{"compound": "ordered Cs0.25Rb0.25Li0.5Br", "space_group": "Amm2", "system": "Br-site I (site 2 of 3), 1 in 16", "method": "vdW-DF3-opt2", "calculated largest energy gap near the Fermi level [eV]": 4.045, "calculated occupied-unoccupied gap [eV]": 4.045}
{"compound": "SrV3O8 (110) surface", "space_group": "C2/m", "system": "14.0 Å film", "method": "HSE", "ionization potential [eV]": 6.50}
{"compound": "CsCo2Se2", "space_group": "I4/mmm", "system": "Zn substituting for Co, 25% Zn", "method": "GGA-PBEsol", "near-Fermi-level density of states (DOS, window half-width ≈ 0.4 eV) [states/eV per atom]": 0.762, "electron spin polarization in an energy window around EF [%]": -39.58, "cell spin magnetic moment [Bohr magnetons]": 6.001, "largest local magnetic moment (spin contribution) [Bohr magnetons]": 1.711}
{"compound": "Ti3Ir", "space_group": "Immm", "system": "neutral Ti-on-Ir antisite defect, 36-atom cell", "method": "r²SCAN+SOC", "near-Fermi-level density of states (DOS, window half-width ≈ 0.4 eV) [states/eV per atom]": 1.051}
{"compound": "WCo5Pt6 (010) surface", "space_group": "Cmmm", "system": "17.0 Å film", "method": "GGA-PBEsol", "work function φ [eV]": 5.14}
{"compound": "zinc sulphide", "space_group": "P3m1", "system": "Zn-site Sc (site 1 of 8), 1 in 24", "method": "r²SCAN+D3(BJ)-ATM", "remark": "doubtful: the moment doesn't fit the electron count, so bands are partly filled on this k-mesh", "calculated largest energy gap near the Fermi level [eV]": 2.764, "calculated occupied-unoccupied gap [eV]": 0.000, "measured": "undoped ZnS (sphalerite, F-43m): band gap = 3.6 eV"}
{"compound": "Ba3Se2Po", "space_group": "P-3m1", "system": "neutral H interstitial, 24-atom cell", "method": "optB88-vdW", "remark": "doubtful: the moment doesn't fit the electron count, so bands are partly filled on this k-mesh", "cell spin magnetic moment [Bohr magnetons]": 0.782, "largest local magnetic moment (spin contribution) [Bohr magnetons]": 0.124}
{"compound": "ScRuFe2C", "space_group": "P4/mmm", "method": "r²SCAN", "electron spin polarization in an energy window around EF [%]": -49.48, "largest local magnetic moment (spin contribution) [Bohr magnetons]": 2.192}
{"compound": "ordered Cd0.875Zn0.125S", "space_group": "Amm2", "method": "DD-r²SCANH", "calculated largest energy gap near the Fermi level [eV]": 2.698, "calculated occupied-unoccupied gap [eV]": 2.698}
{"compound": "Sr2Sn", "system": "(001) film, about 10 Å thick, with Eu for the outermost Sr", "method": "r²SCAN", "largest local magnetic moment (spin contribution) [Bohr magnetons]": 6.999}
{"compound": "LaGaSe2 (110) surface", "space_group": "Pmc21", "system": "10.2 Å film", "method": "GGA-PBEsol", "surface energy [J m-2]": 0.73}
{"compound": "MoIr2Al (110) surface", "space_group": "P4/mmm", "system": "4.0 Å film", "method": "HISS", "near-Fermi-level density of states (DOS, window half-width ≈ 0.2 eV) [states/eV per atom]": 0.546}
{"compound": "MgCd5S2Te4", "space_group": "P3m1", "system": "Te-site P (site 3 of 4), 1 in 12", "method": "DD-r²SCANH", "remark": "doubtful: the run may have ended in a false, metastable or unconverged electronic or spin state", "calculated largest energy gap near the Fermi level [eV]": 1.165, "cell spin magnetic moment [Bohr magnetons]": 0.000, "largest local magnetic moment (spin contribution) [Bohr magnetons]": 0.022}
{"compound": "Si3CGe2", "space_group": "Cm", "system": "neutral Si vacancy (site 2 of 3), 36-atom cell, from the pure elements", "method": "HSE", "remark": "doubtful: it includes the strain energy of another functional's geometry", "formation energy E_f [eV]": 3.30}
{"compound": "ordered MoSSe0.5Te0.5", "space_group": "Pm", "method": "vdW-DF", "calculated band gap Eg [eV]": 0.73}
{"compound": "Ba3CrN3", "space_group": "P63/m", "system": "O substituting for N, 1 in 12", "method": "GGA-PBEsol", "ΔE_sub [eV]": -2.51}
{"compound": "Au2AgZn", "system": "(110) film, about 10 Å thick, with Cu for the outermost Ag", "method": "GGA-PBEsol", "remark": "doubtful", "work function φ [eV]": 4.71}
{"compound": "ordered In0.6Ga0.4P0.4Sb0.6 (11-20) surface", "space_group": "R3m", "system": "4.3 Å film", "method": "r²SCAN+D4", "ionization potential [eV]": 5.26}
{"compound": "LaZrPd2 (110) surface", "space_group": "P4/mmm", "system": "9.5 Å film", "method": "r²SCAN+rVV10", "work function φ [eV]": 3.15}
{"compound": "In4SnTe5 (110) surface", "space_group": "I4/mmm", "system": "12.4 Å film", "method": "r²SCAN+SOC", "near-Fermi-level density of states (DOS, window half-width ≈ 0.2 eV) [states/eV per atom]": 0.428}
{"compound": "Al2SeSTe", "space_group": "Cc", "method": "HSE", "remark": "doubtful", "electron band mass [m_e]": 0.43}
{"compound": "ZrPtNi4", "space_group": "F-43m", "system": "neutral N interstitial, 24-atom cell, from the pure elements", "method": "GGA-PBEsol", "formation energy E_f [eV]": 1.30}
{"compound": "FeCoGa (100) surface", "space_group": "I4mm", "system": "4.3 Å film", "method": "PBEsol+DMFT", "largest screened d-shell local moment in the paramagnetic phase [Bohr magnetons]": 2.608, "largest equal-time local magnetic moment of any d shell [Bohr magnetons]": 2.789}
{"compound": "CdTiO3", "space_group": "Pmc21", "method": "GGA-PBEsol", "calculated largest energy gap near the Fermi level [eV]": 2.430, "calculated occupied-unoccupied gap [eV]": 2.430, "measured": "CdTiO3 (phase not stated): band gap = 2.8 eV"}